Computed values

At the PBE0-D3(BJ) level, gaseous AgBr shows a distance from the central Ag to the ligand Br atom of 2.406 Å, a q(Ag) of the central atom, IAO of 0.57 e and a q_Bader(Ag), central atom of 0.49 e.